Calculated properties

Task: estimate the LAK on r²SCAN geometries result for an O atom (bonded to 2 In, 1 Ga and 1 Zn; to 1 In, 1 Ga and 1 Zn without the defect; 3.95 Å from the defect) at interstitial H (charge -1; as H on metal; nearest metals Ga at 1.7 Å, Ga at 1.8 Å, Ga at 2.6 Å, Zn at 2.7 Å and In at 3.1 Å) in amorphous In-Ga-Zn oxide (In:Ga:Zn = 1:4:1) (remark: such values missed their lab check; a learned potential made the glass; usually not the lowest form at this charge).
Answer: electric quadrupole coupling constant C_Q of the O-17 nucleus 2.35 MHz

Q: What does HSE06 hybrid DFT give for Cr replacing Al (Cr_Al) in 2H-aluminum nitride (charge -1, spin 2, about C3v symmetry, nucleus: N with 3 Al at 1.83 to 1.85 Å and 1 Cr at 2.07 Å, 2.07 Å from the atom with the most spin, mean of 3 alike)?
A: The p contribution to the site's PAW-sphere spin magnetisation is 0.005 electrons.

Q: What does PBEsol on HSE06 geometries give for W replacing Ga (W_Ga) in IGZO (P2/m) (Ga and Zn ordered in rows, charge +1, spin 1, about Cs symmetry, nucleus: Zn with 4 O at 1.95 to 2.03 Å, 3.24 Å from the atom with the most spin, mean of 2 alike) (remark: the isotropic part lacks core polarization)?
A: The isotropic hyperfine coupling constant of ⁶⁷Zn is 9.56 MHz and the ⁶⁷Zn anisotropic hyperfine constant b (A∥ = a + 2b) is 0.12 MHz.

Task: estimate the HISS result for a Si dangling bond (backed by three Si, a centre of the Pb family) near the interface of SiO2 on Si0.75Ge0.25(110) strained to Si (0.7 Å into the Si0.75Ge0.25 from interface 2, total charge 0, reaction: Si• + HF → Si-F + H) (remark: one path at one site in one model; the released atom ends up bonded, not free; not checked against measurements).
Answer: initial-state energy on the reaction path, measured from the bare neutral dangling bond and isolated HF 0.41 eV, saddle-point energy relative to the neutral dangling bond and HF at infinite separation 1.57 eV and energy change from the isolated neutral dangling bond and gaseous HF to the final state 0.29 eV

Q: What does ωB97M-V//r²SCAN+rVV10 give for bare m-ZrO2(-111) with adsorbed SnCl4 (associative (non-dissociative) adsorption at 0.75 nm⁻²) (remark: not checked against measurements)?
A: The adsorption energy (negative if bound) is -2.85 eV.

Q: What does PBEsol ΔSCF on r²SCAN+rVV10 geometries give for a Cl atom (bonded to Si, and to W of the surface; one of 2 alike) of intact adsorbed Si(nPr)Cl3 on bare W(110) (coverage 0.88 per nm²) (remark: its lab check passed, but had no case like this; at best metastable, as a reacted form is lower)?
A: The Cl 2p3/2 BE (vs. EF, one-point calibration to experiment) is 200.40 eV.

Task: estimate the rev-vdW-DF2 result for the band of the symmetric Si-C stretch of CH3 bonded to Si (mixed with the symmetric Si-O stretch of O bonded to two Si; one mode per cell) at the reacting site before the step O-SiMe3* + MgCp2 → O-Mg(C5H5)* + Si(C5H5)Me3 (earlier: SiMe3(NMe2) binds at O-H and loses NMe2 as HNMe2) on α-cristobalite SiO2(101) surface with 4.9 single silanol groups per nm² (cell area 1.6 nm²).
Answer: average bond length for the stretching mode 1.871 Å

Task: estimate the HSE06 on r²SCAN geometries result for an O atom (bonded to 2 In and 1 Ga at 1.92 to 2.15 Å) in amorphous In-Ga mixed oxide with a molar In-to-Ga ratio of 2:1 (quenched sample no. 5, free of defects) (remark: such values missed their lab check; a learned potential made the glass).
Answer: electric quadrupole coupling constant C_Q of the O-17 nucleus 4.17 MHz

Task: estimate the detailed balance with unit sticking on optB88-vdW//rev-vdW-DF2 result for surface-bound Al(CH3CH(CH2)CH3)3 on NiAl(100) with aluminum termination (remark: the same calculation in rev-vdW-DF2 missed its lab check on binding energies; some starts fell apart, so it may be short-lived).
Answer: log₁₀ of the desorption rate coefficient in s⁻¹ at 200 °C -1.4, log₁₀ of the desorption rate coefficient in s⁻¹ at 300 °C 2.2 and log₁₀ of the desorption rate coefficient in s⁻¹ at 400 °C 4.6

Q: What does RPBE//rev-vdW-DF2 give for the reaction NH3* → NH2* + H* on Rh(111) precovered with 11.9 O per nm² (1.01 nm² cell) (remark: not checked against measurements)?
A: The reaction energy E_rxn, non-interacting separate adsorbates is 1.57 eV.

Task: estimate the LAK on r²SCAN geometries result for a Zn atom (bonded to 3 O and 1 H; to 3 O without the defect; 1.78 Å from the defect) at an O vacancy holding one H (charge -1; as H on metal; the missing O was bonded to 2 Ga and 1 Zn; nearest metals Ga at 1.5 Å, Ga at 1.7 Å, Zn at 2.1 Å, Zn at 3.2 Å and Zn at 3.4 Å) in a-InGaZnO (In:Ga:Zn = 1:1:2) (remark: such values missed their lab check; a learned potential made the glass; metals trap two of the electrons, and in HSE06 such forms are almost never as stable as charge +1).
Answer: ⁶⁷Zn NMR quadrupolar coupling parameter C_Q 36.8 MHz

Task: estimate the DFT (PBEsol) result for a kink in the A step (close-packed, with a square microfacet) on the (111) surface of Co (Fm-3m) (unreconstructed, from the vicinal (659) surface with kinks 8.6 Å apart and terraces 8.1 Å wide, for the Co atom with 11 neighbours within 2.94 Å).
Answer: outward displacement from the bulk position normal to the vicinal surface 0.04 Å, mean signed deviation of bond lengths from their bulk values -0.4 %, occupied d-band center relative to the Fermi level -2.28 eV and atomic magnetic moment 1.66 μ_B

Task: estimate the PBE0-D3(BJ)/SMD//B3LYP-D4 result for the aqueous cleavage of the Ta-O bond of TaO(OH)2-OTaO(OH)2 (a cluster model of Ta2O5) by F⁻ (3 further explicit waters, etchant at 1 mol/L, a path on which the metal first binds the new group) (remark: this method missed its lab check; the change with temperature is unreliable; the metal has fewer neighbors than in many solids, so may react far more easily than its film; the metal may hold too few waters; ωB97M-V's barriers on metals are below measured ones; forms with a further bridge, which can be much lower, were left out).
Answer: log10 of the pseudo-first-order Eyring rate constant per bond in s⁻¹ at 80 °C and 1 mol/L etchant 4.4

Task: estimate the DD-PBE0 on HSE06 geometries result for interstitial Cr in diamond-cubic Ge (Fd-3m) (at the measured lattice, charge +1, spin 5/2, about Td symmetry, nucleus: Ge with 4 Ge at 2.45 Å, 4.71 Å from the atom with the most spin, mean of 12 alike).
Answer: site spin magnetisation (Voronoi-cell integration) 0.008 electrons

Q: What does ωB97M-V//r²SCAN+rVV10 give for the reaction S-H* + Si2Cl6 → S-Si(SiCl3)Cl2* + HCl (first ligand exchange; SiCl3 = trichlorosilyl) on zinc-blende ZnS(110) with 1 ML of H2S (one per surface Zn), one third dissociated to SH + H (1.22 nm² surface cell) (remark: r2SCAN+rVV10 missed its lab check on barriers; the reference surface relaxed to a lower form)?
A: The forward reaction barrier from the adsorbed state is 0.68 eV, the ETS − E(separated reactants) is 0.08 eV, the activation energy of the reverse reaction starting from the adsorbed products is 0.67 eV and the overall activation energy, largest rise from any state to a later one, with desorption included is 0.68 eV.

Task: estimate the r²SCAN on r²SCAN+rVV10 geometries result for the adsorbed product of the step B2H6 → H* + B2H5* (B2H6 dissociates at its B-H bond) on adsorbate-free Al(111) (adsorbed at an areal density of 0.91/nm²) (remark: the product may have lower forms).
Answer: work function (WF) of the surface with the adsorbed species 4.25 eV

Q: What does DFT-LDA give for rutile-phase TiO2 containing 2 Sr in place of Ti and 2 vacant O sites per 8 formula units (lowest in energy of the arrangements tried, relaxed to σij = 0, P1 space group, indexed on the ideal rutile cell with a ≤ b) (remark: the same calculation in r2SCAN+rVV10 missed its lab check; the rutile cell is probably only metastable; the rutile cell is partly reconstructed; functionals give different forms of the rutile cell; undoped rutile TiO2 comes out much too soft)?
A: The soft-mode dielectric strength normalised to the sum over all polar phonons (E ∥ b) is 0.11.

Q: What does DD-PBE0 on HSE06 geometries give for the Ta–Al complex (Ta_Hf–Al_Hf) in ferroelectric orthorhombic hafnia (charge -1, spin 1/2, about C1 symmetry, nucleus: O with 1 Ta at 2.11 Å and 3 Hf at 2.12 to 2.26 Å, 2.11 Å from the atom with the most spin) (remark: the electron may be partly the host's own)?
A: The ¹⁷O isotropic hyperfine coupling constant is 1.16 MHz, the anisotropic ¹⁷O hyperfine coupling constant b (A∥ = a + 2b) is -3.65 MHz and the site spin magnetisation (Voronoi-cell integration) is 0.043 electrons.

Q: What does DD-r²SCAN give for Al on Si's site next to S on Si's site in diamond cubic Si (Fd-3m) (in its lowest form at each charge)?
A: The minimum principal component of the elastic dipole tensor for q = 0 (positive = expansive) is -0.6 eV, the intermediate eigenvalue of the elastic dipole tensor in charge state 0 (positive for lattice expansion) is 0.8 eV and the P1 in the 0 charge state (elastic dipole principal values ordered P1 ≥ P2 ≥ P3, positive for dilatation of the crystal) is 9.4 eV.

Q: What does optB86b-vdW on r²SCAN geometries give for Mg solute in Ru2Al3 (I4/mmm) (chemical potentials bounded by the elemental phases or spontaneous vacancy formation, competing compounds not considered) (remark: the same calculation in r2SCAN missed its lab check; this route is in doubt)?
A: The Q (V_Ru mechanism, equilibrium, Ru-rich, from the most stable site) is 6.84 eV, the Q (V_Al mechanism, equilibrium, Ru-rich, from the most stable site) is 2.73 eV, the Q (V_Ru mechanism, equilibrium, Al-rich, from the most stable site) is 3.42 eV and the Q (V_Al mechanism, equilibrium, Al-rich, from the most stable site) is 4.88 eV.

Task: estimate the r²SCAN+rVV10 result for H2O2 adsorbed on bare wurtzite ZnO(10-10) (coverage 0.75 per nm², intact).
Answer: shortest bond length between an O atom of the adsorbate and an Zn atom of the surface 2.19 Å, shortest O-H···O hydrogen bond length, from the adsorbate's H to the acceptor 1.55 Å, largest O-H bond length change, adsorbed minus free molecule 0.071 Å and largest change in O-O bond length on adsorption 0.022 Å

Q: What does RPBE give for Al migration along the Σ5 (310)[001] symmetric tilt grain boundary in fcc Ir (remark: the same calculation in r2SCAN missed its lab check)?
A: The Q ∥ [001] (incl. any defect formation) is 2.46 eV, the Q ∥ [1-30] (incl. any defect formation) is 2.08 eV, the activation energy in the easiest direction minus the bulk value is -1.78 eV and the ΔQ + E_seg for the direction of lowest activation energy, with ΔQ = Qgb − Q_bulk is -1.96 eV.

Q: What does DD-PBE0 on HSE06 geometries give for the vacancy–N complex (V_Y–N_O) in cubic yttria (charge 0, spin 1, on the Y site with 6 O at a mean 2.28 Å, about C1 symmetry, nucleus: Y with 6 O at 2.18 to 2.63 Å, 3.42 Å from the atom with the most spin, mean of 2 alike) (remark: the isotropic part lacks core polarization)?
A: The A_iso(⁸⁹Y) is -3.23 MHz and the anisotropic ⁸⁹Y hyperfine parameter b (A∥ = a + 2b) is -0.52 MHz.

Task: estimate the rev-vdW-DF2//r²SCAN+rVV10 result for HF-covered hexagonal La2O3(0001) (0.8 HF per nm², starting from the bare surface) (1.20 nm² surface cell) (remark: a rebuilt layer, which a real surface needn't reach).
Answer: change in the vacuum level from the unmodified surface, with potentials aligned deep in the slab -0.03 eV

Q: What does HISS give for the Si–Mg complex (Si_C–Mg_Si) in 4H-silicon carbide (hexagonal (h) Si site and quasicubic (k) C site, spin moment 1 μB (q = +1) and 0 μB (q = 0), metastable at q = 0) (remark: it has rearranged away from the named sites; one charge is never the lowest (negative U); such values missed their lab check)?
A: The vertical photoluminescence energy for electron capture at charge +1 is 1.73 eV, the vertical photoionisation energy for electron release from charge state 0 is 3.27 eV, the vertical optical emission energy, defect to valence band, charge 0 before capture is 0.41 eV and the vertical hole photoionization energy of the defect in charge state +1 is 1.95 eV.

Task: estimate the rev-vdW-DF2 result for isolated Au adatom on an unsupported MoSi2N4 monolayer (remark: not checked against measurements).
Answer: E^f[D^0] with fcc Au as the Au reservoir 2.94 eV

Q: What does HSE06 at r²SCAN's lattice give for the vacancy–Si complex (V_Ga–Si_Ga) in wurtzite gallium(III) nitride (charge -1, C1 symmetry, local vibrational mode: the 3rd highest of 6 found about its light atoms, mainly a stretch of N-Si) (remark: the defect has a further local mode, which wasn't calculated; may lie within the host's longitudinal optical band)?
A: The harmonic vibrational frequency is 761 1/cm.

Task: estimate the r²SCAN on r²SCAN+rVV10 geometries result for a surface In atom (bonded to 3 As, and to N of the adsorbate; 0.4 Å below the adsorbate-free surface's top heavy atom) beside intact adsorbed SiMe2(NMe2)2 on bare In0.5Ga0.5As(110) (coverage 0.69 per nm²) (remark: the alloy is an ordered stand-in).
Answer: ground-state QTAIM charge of In 0.89 e and Bader charge on In in the core-hole state, including the charge of the hole 0.99 e

Task: estimate the binary-encounter-Bethe (BEB) theory on G0W0 levels//ωB97X-D3(BJ) result for gaseous Mo(C2Me2)(CO)4 (name: (2-butyne)tetracarbonylmolybdenum) (remark: not checked against measurements).
Answer: electron-impact TICS at 50 eV 26.4 Å², electron-impact TICS at 70 eV 28.4 Å², electron-impact TICS at 100 eV 28.1 Å², electron-impact TICS at 200 eV 23.0 Å², electron-impact TICS at 500 eV 13.8 Å² and electron-impact TICS at 1000 eV 8.47 Å²

Q: What does detailed balance with unit sticking on optB88-vdW//rev-vdW-DF2 give for Zr(CH3)2Cp2 adsorbed on Si-terminated ZrSi2(021) (axes c < a < b) (remark: the same calculation in rev-vdW-DF2 missed its lab check on binding energies)?
A: The log₁₀ of the desorption rate coefficient in s⁻¹ at 200 °C is 5.8, the log₁₀ of the desorption rate coefficient in s⁻¹ at 300 °C is 8.0 and the log₁₀ of the desorption rate coefficient in s⁻¹ at 400 °C is 9.5.

Q: What does HSE06 on r²SCAN geometries give for MgZnO2 (Pmc2₁) with 6.25% Si substitution for Zn (1.3×10²¹ cm⁻³) (ordered alloy, neutral dopants in a periodic supercell, undoped r2SCAN lattice parameters, without SOC) (remark: not checked against measurements)?
A: The EF − EC is 1.655 eV.

Q: What does r2SCAN meta-GGA give for Mg on Sc's site next to a vacancy of O in cubic Sc2O3 (Ia-3) (charge +1, on the Sc site with 6 O at 2.08 to 2.16 Å)?
A: The Bader charge of one Sc atom 3.2 Å from the defect center is 2.01 e, the Bader charge of one O atom 3.2 Å from the defect center is -1.40 e, the Bader charge of one O atom 3.3 Å from the defect center is -1.41 e, the Bader charge of one Sc atom 3.5 Å from the defect center is 2.08 e, the Sc Bader charge (mean of 2 atoms, 3.6 Å from defect centre) is 2.08 e and the Bader charge of one O atom 4.4 Å from the defect center is -1.39 e.